{"compound": "FeIr3Rh12", "space_group": "P4/mmm, tetragonal", "method": "DFT (r2SCAN)", "a-axis length [Å]": 3.803, "c lattice constant [Å]": 15.21}
{"compound": "Cu3N", "space_group": "Pm-3m", "system": "F substituting for N, 1 in 8", "method": "DFT (r2SCAN)", "a-axis length [Å]": 3.760, "⟨d⟩ from the doped site to its 6 NNs [Å]": 2.526, "atomic volume change ΔΩ/Ω0 [%]": -2.250}
{"compound": "θ-Al2O3", "space_group": "C2/m, monoclinic", "system": "Er-on-Al substitution (Er_Al) (4-fold site), on 1 of 24 sublattice sites", "method": "DFT (PBEsol)", "a-axis length [Å]": 11.84, "b lattice parameter [Å]": 2.940, "c lattice constant [Å]": 5.710, "⟨d⟩ from the doped site to its 4 NNs [Å]": 2.038, "atomic volume change ΔΩ/Ω0 [%]": 2.164}
{"compound": "SrCuAs", "space_group": "P6_3/mmc, hexagonal", "system": "Sn-on-As substitution (Sn_As), 12.5% Sn-doped", "method": "DFT (r2SCAN)", "a-axis length [Å]": 4.266, "c lattice constant [Å]": 8.720, "⟨d⟩ from the doped site to its 3 NNs [Å]": 2.553, "atomic volume change ΔΩ/Ω0 [%]": 2.672}
{"compound": "SnGeSe2", "space_group": "P3m1", "method": "DFT (r2SCAN)", "a-axis length [Å]": 4.062, "c lattice constant [Å]": 21.66}
{"compound": "V3Ru2Fe2", "system": "thin film exposing the (0001) face, around 12 Å in thickness, indices relative to the ordered structure's axes", "method": "DFT (PBEsol)", "remark": "doubtful", "a-axis length [Å]": 4.107, "mean nearest-neighbor separation [Å]": 2.385, "thickness between the outermost atoms [Å]": 10.35}
{"compound": "B1 BaO", "system": "Si-on-O substitution (Si_O), on 1 of 27 sublattice sites", "method": "DFT (r2SCAN)", "a-axis length [Å]": 5.593, "⟨d⟩ from the doped site to its 6 NNs [Å]": 3.058, "atomic volume change ΔΩ/Ω0 [%]": 2.655}
{"compound": "Sr6PtNi", "space_group": "P-31c", "method": "DFT (r2SCAN)", "a-axis length [Å]": 7.376, "c lattice constant [Å]": 14.22}
{"compound": "chalcopyrite ZnSiAs2", "observed": "a = 5.606, c = 10.886 Å (chalcopyrite, 298 K)", "method": "DFT (r2SCAN)", "a-axis length [Å]": 5.606, "c lattice constant [Å]": 10.92}
{"compound": "LaOAt", "space_group": "P4/nmm, tetragonal", "method": "HSE06+D3", "a-axis length [Å]": 4.159, "c lattice constant [Å]": 9.783, "calculated density [g/cc]": 7.162, "mean nearest-neighbor separation [Å]": 2.778, "average spacing between adjacent layers [Å]": 9.783}
{"compound": "wurtzite ZnSe", "space_group": "P63mc", "system": "Si substituting for Se, 1 in 18", "method": "DFT (r2SCAN)", "a-axis length [Å]": 3.987, "c lattice constant [Å]": 6.617, "⟨d⟩ from the doped site to its 4 NNs [Å]": 2.439, "atomic volume change ΔΩ/Ω0 [%]": 0.054}
{"compound": "ZrTiPd2Cu2Al2", "space_group": "P-4m2", "system": "W substituting for Ti, 1 in 4", "method": "DFT (r2SCAN)", "a-axis length [Å]": 4.378, "c lattice constant [Å]": 6.269, "⟨d⟩ from the doped site to its 8 NNs [Å]": 2.643, "atomic volume change ΔΩ/Ω0 [%]": -0.058}
{"compound": "Zn3S2Se", "space_group": "P31m", "method": "hybrid DFT (HSE06)", "a-axis length [Å]": 6.750, "c lattice constant [Å]": 6.388, "calculated density [g/cc]": 4.470, "mean nearest-neighbor separation [Å]": 2.366, "smallest interatomic separation [Å]": 2.335}
{"compound": "In3Al2AsSb4", "space_group": "I-4m2, tetragonal", "method": "DFT (r2SCAN)", "a-axis length [Å]": 4.451, "c lattice constant [Å]": 31.56}
{"compound": "TiTa2VSi8", "space_group": "C2, monoclinic", "method": "DFT (r2SCAN)", "a-axis length [Å]": 3.503, "b lattice parameter [Å]": 13.69, "c lattice constant [Å]": 7.106}
{"compound": "TaNb5C6", "space_group": "R32, rhombohedral", "system": "B-on-C substitution (B_C) (site 3 of 3), on 1 of 12 sublattice sites", "method": "DFT (r2SCAN)", "a-axis length [Å]": 6.427, "c lattice constant [Å]": 13.34, "⟨d⟩ from the doped site to its 5 NNs [Å]": 2.209, "atomic volume change ΔΩ/Ω0 [%]": 0.796}
{"compound": "Rb2KAs", "space_group": "P6_3/mmc, hexagonal", "method": "DFT (r2SCAN)", "a-axis length [Å]": 5.884, "c lattice constant [Å]": 10.85}
{"compound": "La3NTe3", "space_group": "C2/m, monoclinic", "system": "O-on-N substitution (O_N), on 1 of 4 sublattice sites", "method": "DFT (r2SCAN)", "a-axis length [Å]": 8.846, "b lattice parameter [Å]": 13.06, "c lattice constant [Å]": 7.902, "⟨d⟩ from the doped site to its 4 NNs [Å]": 2.419, "atomic volume change ΔΩ/Ω0 [%]": -0.705}
{"compound": "TiV3O6", "space_group": "R3m, rhombohedral", "system": "Mg-on-vanadium substitution (Mg_V) (site 1 of 3), on 1 of 9 sublattice sites", "method": "DFT (r2SCAN)", "remark": "doubtful", "a-axis length [Å]": 5.979, "c lattice constant [Å]": 18.29, "⟨d⟩ from the doped site to its 3 NNs [Å]": 1.938, "atomic volume change ΔΩ/Ω0 [%]": -1.447}
{"compound": "In5GaP4Sb2", "space_group": "Cm", "system": "Pb substituting for In (site 2 of 5), 1 in 15", "method": "DFT (r2SCAN)", "a-axis length [Å]": 15.94, "b lattice parameter [Å]": 4.268, "c lattice constant [Å]": 10.23, "⟨d⟩ from the doped site to its 4 NNs [Å]": 2.821, "atomic volume change ΔΩ/Ω0 [%]": 0.911}
{"compound": "NbW2CrN2", "space_group": "P4mm", "method": "DFT (r2SCAN)", "a-axis length [Å]": 3.026, "c lattice constant [Å]": 7.566, "calculated density [g/cc]": 12.96, "mean nearest-neighbor separation [Å]": 2.110, "average distance from Nb to its 5 nearest neighbors [Å]": 2.189}
{"compound": "Hf3NiSi3", "space_group": "C2/m, monoclinic", "system": "Ga-on-Si substitution (Ga_Si) (next to 7 Hf, 1 Ni and 1 Si), on 1 of 18 sublattice sites", "method": "DFT (r2SCAN)", "a-axis length [Å]": 9.740, "b lattice parameter [Å]": 3.812, "c lattice constant [Å]": 12.80, "⟨d⟩ from the doped site to its 9 NNs [Å]": 2.704, "atomic volume change ΔΩ/Ω0 [%]": 0.423}
{"compound": "WRuO4", "space_group": "Cmmm", "method": "DFT (r2SCAN)", "a-axis length [Å]": 6.765, "b lattice parameter [Å]": 6.859, "c lattice constant [Å]": 2.826, "calculated density [g/cc]": 8.838, "mean nearest-neighbor separation [Å]": 1.962, "smallest interatomic separation [Å]": 1.920}
{"compound": "WMoSi2", "space_group": "P4mm, tetragonal", "method": "DFT (r2SCAN)", "a-axis length [Å]": 3.176, "c lattice constant [Å]": 5.533}